When Pb on Mg's site in MgO (space group Fm-3m) (charge +1, spin 1/2, about Oh symmetry, nucleus: Mg with 6 O at 2.06 to 2.16 Å, 3.06 Å from the atom with the most spin, mean of 12 alike) is calculated with DD-PBE0 on HSE06 geometries (remark: the isotropic part lacks core polarization), the isotropic ²⁵Mg hyperfine coupling a is 0.63 MHz and the axial ²⁵Mg hyperfine coupling b (A∥ = a + 2b) is -0.06 MHz.